Relaxed structures from a DFT study of interstitial O near the interface of SiO2 on Si3N4

They can include metastable forms and reference structures, such as a clean host or a free molecule. Learned potentials proposed many of the starting structures, and made any amorphous part.

A periodic cell (H11N81O76Si97), relaxed in r2SCAN:
265
Lattice="11.3 0 0 0 11.3 0 0.0291 0.0511 25.4063" pbc="T T T"
O 3.114 0.208 0.089
Si 6.874 8.613 0.226
Si 3.187 9.789 0.182
O 6.365 10.163 0.172
N 1.813 6.47 0.342
O 10.476 10.583 0.336
O 9.017 5.887 0.353
N 10.729 7.864 0.43
Si 9.675 2.289 0.738
O 4.981 5.953 0.785
N 4.196 8.421 0.783
N 1.69 9.261 0.845
Si 1.167 2.013 1.056
O 11.107 2.982 1.068
Si 6.113 4.831 1.087
N 3.901 11.092 1.247
N 8.33 3.126 1.313
Si 3.482 3.818 1.312
Si 10.016 6.617 1.401
Si 5.642 10.904 1.372
O 2.6 2.494 1.645
N 6.316 1.065 1.671
N 5.095 3.524 1.732
N 6.624 7.975 1.82
N 9.29 0.889 1.856
Si 10.637 11.124 1.89
N 11.214 5.521 2.006
Si 1.539 6.132 1.959
Si 7.82 1.639 2.117
N 0.707 0.867 2.219
N 2.715 4.941 2.332
Si 5.012 8.408 2.344
N 7.105 5.311 2.43
Si 1.341 9.194 2.55
Si 5.544 2.189 2.76
Si 8.049 3.938 2.814
N 5.23 10.046 2.837
N 9.154 7.117 2.893
H 10.313 9.041 2.937
N 11.017 9.768 2.856
Si 7.398 6.95 2.951
Si 3.803 11.028 3.022
N 1.502 7.546 3.066
N 7.094 2.598 3.44
Si 10.997 4.618 3.453
H 3.619 6.891 3.476
N 2.407 10.17 3.543
N 4.357 1.28 3.705
N 9.505 3.862 3.748
N 4.408 7.486 3.676
Si 0.724 1.694 3.83
N 0.895 3.425 3.755
Si 2.395 4.246 3.859
H 9.749 1.893 4.106
N 10.479 1.289 4.453
Si 9.665 6.728 4.532
N 11.171 6.006 4.641
N 6.831 7.399 4.582
N 2.429 5.678 4.732
Si 1.353 6.929 4.718
N 1.973 1.139 4.912
N 3.442 3.533 5.012
Si 3.529 1.876 5.149
N 8.441 5.562 5.114
Si 1.888 10.711 5.117
H 7.425 2.476 5.218
Si 5.246 7.219 5.153
Si 9.039 4.031 5.465
N 0.322 10.411 5.681
Si 10.282 0.318 5.785
N 9.273 7.787 5.847
Si 7.79 6.856 5.923
N 8.078 2.716 5.975
Si 3.315 5 5.969
N 4.877 5.674 6.022
N 1.857 7.706 6.212
N 3.074 10.148 6.254
N 8.917 10.69 6.277
H 10.863 5.009 6.381
H 5.551 10.687 6.424
N 5.066 8.281 6.555
N 4.172 1.54 6.72
N 10.181 4.314 6.664
Si 3.357 8.525 6.803
Si 9.294 9.09 6.895
Si 4.282 11.135 6.989
N 10.736 0.86 7.319
N 2.283 5.174 7.378
Si 5.801 5.277 7.436
N 7.011 6.56 7.402
Si 0.354 10.645 7.388
Si 7.475 2.492 7.562
N 6.069 3.547 7.659
Si 1.825 6.797 7.743
N 7.696 9.166 7.75
Si 7.984 10.902 7.757
N 6.8 0.874 7.93
Si 6.331 8.14 7.859
N 10.756 9.291 7.957
Si 4.681 2.56 8.111
N 1.633 0.21 8.157
N 0.591 3.162 8.277
Si 10.255 3.8 8.253
N 3.165 7.69 8.331
Si 0.533 1.499 8.418
N 8.931 2.718 8.52
Si 1.961 4.068 8.639
N 4.22 10.841 8.714
N 3.27 3.096 8.901
N 4.907 5.546 8.852
N 0.577 6.952 8.943
N 8.883 11.169 9.197
Si 5.667 0.374 9.251
Si 0.232 8.606 9.306
Si 4.296 7.016 9.448
Si 2.596 10.964 9.446
N 5.616 8.148 9.47
Si 9.406 1.469 9.605
N 10.216 4.862 9.598
H 5.279 4.987 9.613
N 5.102 1.863 9.728
N 1.69 9.544 9.874
N 11.09 1.276 9.98
N 1.705 4.835 10.172
H 9.377 4.81 10.158
Si 0.241 5.742 10.21
N 6.471 10.646 10.306
Si 3.568 2.296 10.433
N 2.415 0.99 10.682
Si 8.056 11.176 10.686
N 10.893 8.686 10.896
Si 5.861 9.14 10.851
N 8.434 1.579 10.998
N 3.862 6.494 11.041
H 8.783 7.05 11.052
Si 0.649 0.861 11.382
Si 2.924 5.021 11.359
Si 1.167 9.21 11.471
N 3.67 3.478 11.722
N 11.155 6.25 11.843
Si 9.963 7.542 11.776
O 7.032 8.739 11.939
N 4.456 9.182 11.916
N 8.702 10.749 12.243
Si 3.757 7.642 12.322
N 0.946 10.675 12.283
N 2.026 8.006 12.4
Si 9.077 1.163 12.508
N 10.778 1.589 12.602
O 2.225 5.409 12.787
O 5.613 4.748 12.929
Si 1.142 6.606 12.936
Si 7.428 9.938 13.011
N 6.081 11.067 13.043
Si 4.537 3.544 13.259
N 9.613 8.165 13.333
Si 4.601 10.252 13.324
H 10.183 8.983 13.53
O 3.257 11.144 13.535
O 5.419 2.25 13.601
O 8.045 1.624 13.701
N 4.647 7.055 13.76
Si 1.697 10.747 13.808
Si 6.007 5.969 13.917
O 7.456 6.757 13.901
Si 6.505 1.144 13.974
Si 0.117 1.88 14.135
O 1.227 3.045 14.151
O 0.821 6.868 14.514
Si 8.411 7.948 14.532
O 0.89 0.545 14.642
O 3.612 3.751 14.622
O 1.531 9.413 14.67
N 7.561 9.445 14.659
N 4.834 9.546 14.906
O 10.27 2.211 15.202
O 6.19 5.162 15.324
Si 4.503 7.916 15.255
Si 2.254 3.272 15.399
O 6.375 0.529 15.487
Si 1.517 8.008 15.452
Si 6.274 10.186 15.643
O 3.034 7.616 15.844
O 9.111 7.773 15.975
O 2.437 1.854 16.224
O 5.619 7.395 16.341
O 1.499 4.331 16.421
Si 6.324 5.965 16.719
Si 10.235 1.982 16.796
O 10.485 5.771 16.797
O 0.77 8.238 16.854
O 8.745 1.513 17.137
Si 9.3 6.779 17.233
O 0.086 0.957 17.254
O 7.819 6.098 17.336
O 6.152 9.944 17.251
Si 1.693 0.882 17.352
Si 0.191 4.643 17.373
O 1.964 10.558 17.458
O 10.551 3.351 17.557
O 5.473 5.113 17.755
Si 1.203 9.238 18.07
O 4.693 2.771 18.376
Si 7.979 1.761 18.531
O 7.292 3.23 18.574
Si 5.827 10.755 18.624
O 6.83 0.688 18.712
O 2.259 1.562 18.713
Si 5.815 3.887 18.736
O 9.685 7.483 18.656
O 11.095 9.694 18.737
O 4.37 0.143 18.76
O 0.604 5.083 18.854
Si 3.822 1.628 19.127
O 2.093 8.348 19.12
Si 9.98 8.827 19.538
O 9.071 1.459 19.679
O 8.556 9.556 19.745
O 6.028 9.821 19.938
O 3.829 6.493 20.129
O 5.76 4.586 20.187
Si 2.495 7.401 20.393
Si 0.706 4.944 20.458
O 3.901 2.094 20.671
O 1.801 3.779 20.712
Si 7.376 9.821 20.843
O 1.291 6.407 20.878
Si 4.831 5.588 21.055
O 10.589 8.724 21.05
Si 8.98 0.969 21.221
O 10.595 4.553 21.218
Si 3.106 3.23 21.5
O 7.681 11.301 21.48
O 10.26 0.054 21.599
O 2.864 8.366 21.636
O 3.965 4.536 21.94
O 8.928 2.396 21.995
O 5.763 6.538 21.953
O 7.281 8.689 21.996
Si 10.846 9.94 22.128
O 1.136 10.195 22.343
Si 9.998 3.557 22.399
O 2.637 2.47 22.822
O 11.268 2.708 22.89
Si 6.792 7.391 22.858
Si 2.175 9.075 22.894
O 8.067 6.469 23.267
O 10.132 9.47 23.496
Si 1.355 2.976 23.634
O 9.306 4.317 23.66
O 1.429 4.651 23.718
O 1.22 8.065 23.749
O 3.675 6.537 23.984
O 3.288 9.556 23.953
Si 8.323 5.354 24.428
N 6.1 7.797 24.374
Si 2.536 5.503 24.562
H 9.632 1.868 24.764
O 1.346 1.962 24.877
O 6.912 4.769 25.029
Si 4.679 7.198 25.114
Si 9.962 9.258 25.084
O 3.342 4.231 25.173
O 8.449 8.835 25.331
Si 1.08 7.979 25.36

A periodic cell (H11N81O76Si97, charge +1, net moment 1 μB), relaxed in r2SCAN:
265
Lattice="11.3 0 0 0 11.3 0 0.0291 0.0511 25.4063" pbc="T T T"
Si 3.308 9.603 0.064
O 6.508 10.122 0.098
Si 6.947 8.567 0.206
N 1.854 6.464 0.319
O 10.516 10.591 0.325
N 4.027 11.143 0.339
O 9.052 5.889 0.355
N 10.8 7.878 0.454
Si 9.645 2.229 0.655
N 4.248 8.295 0.711
O 5.04 5.884 0.769
N 1.785 9.292 0.799
O 11.08 2.944 0.904
Si 1.171 2.045 1.092
Si 6.157 4.757 1.07
Si 5.567 10.931 1.087
N 8.311 3.072 1.254
Si 3.502 3.873 1.36
Si 10.061 6.618 1.388
O 3.324 0.424 1.491
N 6.261 1.028 1.638
N 9.274 0.857 1.849
O 2.476 2.693 1.786
N 5.104 3.498 1.758
N 6.651 7.978 1.827
Si 1.59 6.169 1.949
Si 10.651 11.135 1.879
N 11.263 5.535 1.998
Si 7.78 1.579 2.055
N 0.651 0.939 2.266
Si 5.023 8.416 2.282
N 2.8 5.048 2.37
N 7.145 5.269 2.415
Si 1.397 9.236 2.528
N 5.064 10.098 2.554
Si 5.542 2.148 2.767
Si 8.07 3.876 2.751
N 11.058 9.779 2.83
Si 7.419 6.914 2.918
N 9.172 7.091 2.906
H 10.373 9.03 2.85
N 1.54 7.585 3.043
Si 3.766 11.112 2.992
N 7.124 2.542 3.403
Si 11.012 4.677 3.454
H 3.664 6.937 3.464
N 2.415 10.199 3.564
N 9.502 3.918 3.707
N 4.461 7.527 3.664
N 4.396 1.276 3.778
N 0.889 3.494 3.794
H 9.697 1.558 3.863
Si 0.706 1.758 3.861
Si 2.412 4.293 3.858
N 10.455 1.383 4.503
Si 9.708 6.794 4.548
N 11.201 6.064 4.644
N 6.881 7.262 4.589
N 2.45 5.722 4.745
Si 1.392 6.983 4.703
N 1.962 1.184 4.925
N 3.439 3.564 5.02
Si 1.886 10.747 5.118
Si 3.529 1.907 5.171
H 7.409 2.432 5.204
Si 5.263 7.203 5.152
N 8.57 5.56 5.284
Si 9.062 3.931 5.401
N 0.32 10.441 5.689
Si 10.28 0.348 5.793
N 9.272 7.839 5.854
N 8.046 2.706 5.964
Si 3.317 5.025 5.978
N 4.884 5.689 6.038
Si 7.826 6.877 5.987
N 1.872 7.756 6.201
H 10.94 4.933 6.289
N 3.077 10.192 6.263
N 8.91 10.73 6.282
H 5.546 10.72 6.449
N 5.094 8.303 6.527
N 10.222 4.279 6.603
N 4.164 1.579 6.744
Si 3.376 8.566 6.787
Si 9.301 9.142 6.915
Si 4.277 11.175 7.008
N 10.739 0.901 7.315
N 2.277 5.213 7.377
N 7.015 6.588 7.436
Si 0.363 10.683 7.392
Si 5.799 5.3 7.459
Si 7.451 2.514 7.566
N 6.062 3.575 7.67
Si 1.834 6.847 7.732
N 7.701 9.2 7.759
Si 7.977 10.94 7.77
N 6.791 0.906 7.942
Si 6.333 8.176 7.874
N 10.755 9.335 7.962
Si 4.664 2.593 8.129
N 1.631 0.255 8.166
N 0.56 3.22 8.248
Si 10.229 3.845 8.259
N 3.186 7.727 8.312
Si 0.526 1.539 8.418
N 8.918 2.763 8.509
Si 1.953 4.117 8.641
N 4.214 10.873 8.729
N 3.243 3.124 8.908
N 4.899 5.572 8.865
N 0.589 6.997 8.929
N 8.886 11.216 9.201
Si 5.656 0.408 9.27
Si 0.235 8.647 9.308
Si 4.293 7.049 9.455
N 5.614 8.181 9.474
Si 2.59 10.999 9.459
Si 9.397 1.517 9.614
N 10.188 4.946 9.552
H 5.264 5.016 9.632
N 5.085 1.899 9.738
N 1.689 9.575 9.871
N 11.09 1.348 9.98
H 9.342 4.921 10.105
N 1.68 4.861 10.171
Si 0.234 5.795 10.196
N 6.472 10.677 10.307
Si 3.55 2.327 10.448
N 2.403 1.021 10.69
Si 8.054 11.213 10.695
N 10.888 8.72 10.889
Si 5.859 9.171 10.863
N 8.428 1.619 11.002
N 3.842 6.521 11.037
H 8.774 7.091 11.029
Si 0.639 0.898 11.394
Si 2.907 5.046 11.365
Si 1.161 9.239 11.473
N 3.646 3.504 11.729
N 11.139 6.283 11.825
Si 9.948 7.579 11.766
O 7.04 8.769 11.935
N 4.454 9.203 11.92
N 8.698 10.787 12.247
Si 3.748 7.665 12.328
N 0.938 10.704 12.278
N 2.014 8.029 12.393
Si 9.067 1.202 12.519
N 10.771 1.621 12.606
O 2.201 5.431 12.784
O 5.589 4.763 12.924
Si 1.123 6.632 12.93
Si 7.433 9.961 13.02
N 6.079 11.083 13.048
Si 4.518 3.561 13.273
N 9.599 8.19 13.322
Si 4.601 10.266 13.337
H 10.18 8.994 13.539
O 3.251 11.151 13.536
O 5.397 2.261 13.601
O 8.026 1.659 13.701
N 4.634 7.072 13.757
Si 1.69 10.76 13.808
Si 5.995 5.984 13.91
O 7.442 6.775 13.879
Si 6.492 1.163 13.983
Si 0.105 1.89 14.149
O 1.207 3.061 14.18
O 0.796 6.884 14.503
Si 8.403 7.951 14.526
O 0.884 0.555 14.639
O 3.593 3.761 14.633
O 1.51 9.422 14.66
N 7.566 9.457 14.662
N 4.837 9.556 14.915
O 10.245 2.178 15.211
O 6.186 5.172 15.311
Si 4.492 7.926 15.26
Si 2.246 3.266 15.426
Si 1.498 8.018 15.445
O 6.371 0.539 15.493
Si 6.281 10.195 15.65
O 3.016 7.63 15.833
O 9.113 7.744 15.957
O 2.442 1.837 16.228
O 5.599 7.391 16.346
O 1.491 4.309 16.461
Si 6.309 5.96 16.716
Si 10.229 1.938 16.805
O 10.48 5.746 16.818
O 0.747 8.236 16.844
O 8.757 1.429 17.163
Si 9.291 6.76 17.226
O 0.099 0.933 17.257
O 7.803 6.095 17.334
O 6.183 9.937 17.255
Si 1.705 0.857 17.357
Si 0.168 4.606 17.399
O 1.976 10.53 17.461
O 10.52 3.318 17.556
O 5.461 5.089 17.738
Si 1.215 9.209 18.069
O 4.697 2.737 18.357
Si 7.98 1.735 18.54
O 7.297 3.205 18.513
O 9.676 7.472 18.643
Si 5.841 10.727 18.636
O 2.274 1.53 18.72
Si 5.821 3.854 18.703
O 4.377 0.101 18.75
O 6.829 0.669 18.758
O 11.123 9.669 18.765
O 0.567 5.014 18.894
Si 3.841 1.59 19.119
O 2.105 8.277 19.087
Si 9.983 8.804 19.53
O 9.053 1.485 19.717
O 8.571 9.559 19.73
O 6.041 9.785 19.947
O 3.863 6.433 20.112
O 5.792 4.535 20.164
Si 2.52 7.33 20.354
Si 0.741 4.87 20.488
O 3.948 2.042 20.665
O 1.848 3.714 20.717
Si 7.397 9.793 20.839
O 1.33 6.341 20.881
Si 4.87 5.534 21.038
O 10.567 8.67 21.053
Si 8.989 0.939 21.237
O 10.674 4.455 21.31
Si 3.157 3.173 21.5
O 7.696 11.264 21.502
O 2.888 8.311 21.587
O 10.274 11.314 21.571
O 4.012 4.484 21.937
O 5.811 6.483 21.937
O 7.336 8.637 21.978
O 8.99 2.331 22.074
Si 10.85 9.902 22.098
O 1.146 10.151 22.279
Si 10.08 3.466 22.487
O 2.701 2.405 22.825
Si 6.865 7.325 22.821
Si 2.181 9.034 22.815
O 11.322 2.597 23.039
O 8.136 6.392 23.231
O 10.171 9.457 23.497
Si 1.452 2.882 23.695
O 9.386 4.249 23.739
O 1.479 4.567 23.744
O 1.254 8.047 23.728
O 3.31 9.546 23.849
O 3.727 6.466 23.954
Si 8.381 5.313 24.427
N 6.191 7.718 24.359
Si 2.57 5.462 24.556
H 9.536 1.734 24.717
O 1.583 1.871 24.963
O 6.962 4.73 25.016
Si 4.772 7.086 25.058
Si 10.014 9.253 25.081
O 3.379 4.212 25.206
Si 1.133 7.976 25.338
O 8.533 8.744 25.359

A periodic cell (H11N81O76Si97, charge +2), relaxed in r2SCAN:
265
Lattice="11.3 0 0 0 11.3 0 0.0291 0.0511 25.4063" pbc="T T T"
Si 3.13 9.538 0.049
O 6.253 10.172 0.135
Si 6.868 8.651 0.206
O 3.321 11.186 0.204
N 1.789 6.416 0.307
O 10.536 10.603 0.322
O 8.991 5.891 0.373
N 10.684 7.857 0.41
Si 9.694 2.306 0.696
O 5.016 5.953 0.814
N 4.197 8.389 0.768
N 1.658 9.173 0.784
O 11.147 2.994 0.966
Si 1.195 2.038 1.056
Si 6.146 4.817 1.097
N 4.026 0.214 1.316
N 8.383 3.153 1.344
Si 3.526 3.82 1.335
Si 10.005 6.615 1.403
Si 5.702 10.969 1.379
O 2.612 2.525 1.688
N 6.454 1.042 1.792
N 5.139 3.507 1.758
N 6.621 8.016 1.819
N 9.362 0.92 1.851
Si 1.552 6.125 1.94
Si 10.687 11.146 1.872
N 11.217 5.534 2.016
N 0.745 0.894 2.219
Si 7.926 1.678 2.193
N 2.75 4.962 2.334
Si 5.004 8.395 2.333
N 7.121 5.339 2.443
Si 1.351 9.178 2.511
Si 5.618 2.201 2.805
Si 8.084 3.982 2.821
N 11.046 9.778 2.833
N 5.168 10.056 2.774
Si 7.407 6.981 2.938
N 9.159 7.134 2.907
H 10.331 9.058 2.885
N 1.528 7.547 3.048
Si 3.8 11.112 3.042
N 7.154 2.653 3.483
Si 11.017 4.657 3.475
H 3.631 6.887 3.478
N 2.419 10.193 3.488
N 4.418 7.489 3.675
N 4.434 1.296 3.766
Si 0.749 1.722 3.822
N 0.908 3.456 3.758
N 9.524 3.913 3.775
Si 2.416 4.267 3.858
H 9.787 1.957 4.124
N 10.502 1.325 4.449
Si 9.685 6.774 4.546
N 6.843 7.391 4.591
N 2.446 5.7 4.734
N 11.187 6.046 4.655
Si 1.374 6.954 4.71
N 2.011 1.153 4.882
N 3.449 3.554 5.025
Si 1.899 10.728 5.085
Si 3.555 1.9 5.172
H 7.441 2.508 5.235
N 8.484 5.599 5.193
Si 5.248 7.208 5.158
Si 9.055 4.037 5.478
N 0.335 10.437 5.661
Si 10.293 0.345 5.772
N 9.276 7.84 5.845
N 8.092 2.738 5.997
Si 3.317 5.016 5.978
N 4.885 5.688 6.031
Si 7.808 6.905 5.958
N 1.867 7.733 6.206
N 3.09 10.172 6.225
N 8.925 10.731 6.282
H 10.908 5.014 6.381
H 5.558 10.688 6.438
N 5.063 8.278 6.559
N 4.186 1.558 6.737
N 10.22 4.323 6.666
Si 3.351 8.555 6.798
Si 9.305 9.134 6.904
Si 4.288 11.154 6.997
N 10.762 0.892 7.296
N 2.279 5.199 7.377
N 7.014 6.591 7.42
Si 0.377 10.67 7.37
Si 5.811 5.297 7.455
Si 7.476 2.517 7.581
N 6.072 3.571 7.669
Si 1.818 6.825 7.741
N 7.7 9.198 7.746
Si 7.987 10.935 7.764
N 6.805 0.9 7.941
Si 6.344 8.165 7.893
N 10.765 9.33 7.95
Si 4.683 2.582 8.131
N 1.643 0.231 8.154
N 0.577 3.193 8.293
Si 10.243 3.836 8.281
N 3.167 7.722 8.329
Si 0.537 1.515 8.421
N 8.934 2.747 8.531
Si 1.967 4.103 8.652
N 4.221 10.854 8.714
N 3.263 3.116 8.903
N 4.901 5.573 8.854
N 0.57 6.978 8.927
N 8.89 11.2 9.203
Si 5.666 0.39 9.265
Si 0.229 8.632 9.304
Si 4.298 7.039 9.467
N 5.615 8.173 9.479
Si 2.601 10.988 9.454
Si 9.402 1.502 9.628
N 10.2 4.913 9.598
H 5.246 5.001 9.618
N 5.095 1.879 9.733
N 1.696 9.556 9.863
N 11.094 1.3 9.975
H 9.38 4.839 10.184
N 1.7 4.866 10.171
Si 0.238 5.779 10.213
N 6.479 10.659 10.301
Si 3.563 2.316 10.448
N 2.41 1.01 10.677
Si 8.056 11.194 10.704
N 10.896 8.707 10.891
Si 5.862 9.162 10.873
N 8.429 1.6 11.008
N 3.857 6.51 11.045
H 8.78 7.082 11.035
Si 0.646 0.878 11.399
Si 2.92 5.036 11.374
Si 1.173 9.219 11.476
N 3.658 3.492 11.726
N 11.149 6.282 11.835
Si 9.948 7.57 11.779
O 7.043 8.757 11.939
N 4.455 9.198 11.919
N 8.706 10.767 12.249
Si 3.76 7.656 12.337
N 0.959 10.688 12.273
N 2.025 8.012 12.387
Si 9.075 1.182 12.525
N 10.78 1.604 12.598
O 2.209 5.418 12.789
O 5.587 4.761 12.928
Si 1.135 6.621 12.94
Si 7.435 9.949 13.026
N 6.086 11.076 13.041
Si 4.526 3.551 13.278
N 9.598 8.181 13.332
Si 4.605 10.266 13.338
O 3.26 11.161 13.528
O 5.41 2.255 13.593
H 10.191 8.973 13.564
O 8.036 1.643 13.702
N 4.634 7.068 13.765
Si 1.706 10.755 13.812
Si 5.994 5.976 13.922
O 7.44 6.766 13.889
Si 6.499 1.155 13.983
Si 0.109 1.879 14.146
O 1.214 3.045 14.166
O 0.808 6.882 14.508
Si 8.399 7.944 14.537
O 0.878 0.538 14.636
O 3.597 3.747 14.63
O 1.545 9.409 14.649
N 7.56 9.449 14.666
N 4.834 9.554 14.913
O 10.242 2.172 15.196
O 6.172 5.164 15.322
Si 4.492 7.925 15.27
Si 2.245 3.258 15.419
O 6.37 0.534 15.49
Si 1.507 8.016 15.454
Si 6.277 10.192 15.655
O 3.021 7.623 15.854
O 9.108 7.754 15.966
O 2.43 1.831 16.223
O 5.612 7.398 16.342
O 1.486 4.309 16.441
Si 6.309 5.962 16.722
Si 10.213 1.945 16.794
O 10.485 5.76 16.804
O 0.732 8.251 16.834
O 8.735 1.451 17.151
Si 9.29 6.759 17.226
O 0.08 0.94 17.253
O 7.808 6.083 17.327
O 6.166 9.94 17.256
Si 1.685 0.865 17.359
Si 0.164 4.609 17.378
O 10.506 3.33 17.534
O 1.954 10.54 17.467
O 5.455 5.117 17.76
Si 1.189 9.219 18.067
O 4.679 2.762 18.347
Si 7.962 1.75 18.531
O 7.28 3.22 18.524
O 9.662 7.469 18.648
Si 5.817 10.744 18.627
O 4.356 0.125 18.73
O 6.813 0.68 18.747
O 2.252 1.551 18.716
Si 5.806 3.871 18.713
O 11.097 9.671 18.767
O 0.566 5.012 18.873
Si 3.822 1.612 19.104
O 2.082 8.281 19.074
Si 9.951 8.808 19.526
O 9.038 1.493 19.706
O 8.535 9.559 19.725
O 6.004 9.805 19.942
O 3.837 6.433 20.103
O 5.769 4.542 20.183
Si 2.49 7.326 20.332
Si 0.707 4.878 20.468
O 3.934 2.066 20.651
O 1.808 3.722 20.724
Si 7.361 9.811 20.828
O 1.295 6.347 20.864
Si 4.839 5.543 21.042
O 10.52 8.68 21.056
Si 8.954 0.959 21.229
O 10.626 4.482 21.279
Si 3.13 3.185 21.486
O 7.664 11.28 21.492
O 2.848 8.301 21.575
O 10.238 11.336 21.583
O 3.972 4.501 21.945
O 5.758 6.502 21.96
O 7.285 8.666 21.982
O 8.938 2.356 22.061
Si 10.794 9.914 22.097
O 1.092 10.136 22.296
Si 10.025 3.499 22.456
O 2.671 2.396 22.802
Si 6.808 7.364 22.827
Si 2.1 8.985 22.794
O 11.273 2.634 23
O 8.075 6.443 23.268
O 10.112 9.466 23.496
Si 1.409 2.887 23.644
O 9.338 4.29 23.713
O 1.48 4.564 23.732
O 1.175 7.977 23.69
O 3.221 9.485 23.853
O 3.7 6.506 23.995
Si 8.335 5.335 24.43
N 6.131 7.788 24.369
Si 2.568 5.447 24.551
H 9.578 1.855 24.743
O 1.51 1.874 24.909
O 6.923 4.746 25.039
Si 4.733 7.144 25.093
Si 9.962 9.296 25.08
O 3.413 4.217 25.193
Si 1.012 7.888 25.294
O 8.437 8.972 25.397
